Simulation summary

Formula  System  Theory  Remark  Result
the reaction SiCl3N(CH3)2* → N(CH3)2* + SiCl3* on Si-terminated NiSi2(111)  -  rev-vdW-DF2  not checked against measurements  reaction energy (each species adsorbed separately) -0.75 eV
surface-fluorinated α-Al2O3(0001), 15.3 F nm⁻²  ligand transfer F* + SiCl4 → Cl* + SiFCl3, which hands Cl to a top Al atom (originally bonded to 3 O and 3 F; already with 1 Cl in place of as many F), A = 1.37 nm² per surface cell  HSE06-D3(BJ)//r2SCAN+rVV10  not checked against measurements; a surface atom is also pulled from its site  reaction energy (from the separated reactants to the adsorbed products, before desorption) 1.45 eV
SiIN(CH3)2(ads) → SiN(CH3)2(ads) + I(ads) on Si-terminated tetragonal MoSi2(112)  -  rev-vdW-DF2  not checked against measurements  reaction energy (each species adsorbed separately) -0.08 eV
AlH2(N(CH3)3)(a) → AlH2(a) + N(CH3)3(a) on mixed Al/Sc-terminated Al3Sc (111)  -  RPBE//rev-vdW-DF2  this method puts whole depositions too far uphill  reaction energy (each species adsorbed separately) 0.19 eV
CH3CH(CH3)OH* dissociation into CH3CH(CH3)O* and H* on the Si-terminated C49-TiSi2(021) surface (a < c < b)  -  rev-vdW-DF2  not checked against measurements  reaction energy (each species adsorbed separately) -1.45 eV
reaction Me-amd* + O* → CH3NC(CH3)NCH2* + OH* on Rh(111)  Me-amd: N,N'-dimethylacetamidinate  rev-vdW-DF2  not checked against measurements  reaction energy (each species adsorbed separately) -0.10 eV
bond-breaking step that turns adsorbed Al(C2H5)2Cl into adsorbed Al(C2H5)2 plus chlorine adatom on Al/Co-terminated CoAl(110)  -  r2SCAN+rVV10//rev-vdW-DF2  this method puts whole depositions too far uphill; the slab's lower magnetic state isn't used  reaction energy (each species adsorbed separately) -0.50 eV
a-SiO2 slab with 4.1 surface OH per nm²  reaction Si(OH)(OtBu)3 → C12H27O4Si* + H* (by O-H scission, opening one of the surface's Si-O bonds; Si(OH)(OtBu)3 = tris(tert-butoxy)(hydroxy)silane), slab cell with a surface area of 1.45 nm²  ωB97M-V//r2SCAN+rVV10  not checked against measurements; one patch of a glass that a learned potential made; the slab has a lower form  reaction energy (from the separated reactants to the adsorbed products, with the surface annealed) -1.69 eV